DFT results

We ran DFT (LDA) on InGaAl2P4 (Pm) (2 + 2 superlattice) and found that its average distance between Ga and its 4 nearest neighbours is 2.372 Å and its average distance between In and its 4 nearest neighbours is 2.490 Å. When GaAlPSb (No. 6) (superlattice with 1/1 periodicity) is calculated with DFT-PBE, the average distance between Ga and its 4 nearest neighbours is 2.550 Å and the average distance between Al and its 4 nearest neighbours is 2.543 Å. When GaInPAs (No. 6) is calculated with DFT-PBE, the average distance between Ga and its 4 nearest neighbours is 2.488 Å. When In₂AlGaAs₂Bi₂ (No. 25) (superlattice with 2/2 periodicity) is calculated with DFT-PBEsol, the average distance between Ga and its 4 nearest neighbours is 2.626 Å.